DFT results

1. α-quartz SiO2(0001) with 9.7 geminal silanols per nm², etch step (*O)SiF3 + HF(g) → *OH + SiF4(g) (HF breaking the last Si-O back bond; once the site has reacted with 1 HF), 1.44 nm² cell: ωB97M-V//r²SCAN+rVV10 (remark: not checked against measurements) energy of adsorption before the reaction step (negative if bound) -0.46 eV, net reaction energy including product desorption, relative to the separated reactants -0.17 eV, ΔE_rxn (separated reactants → adsorbed products, before desorption) -0.51 eV, desorption energy (E_des) of the gas-phase product 0.34 eV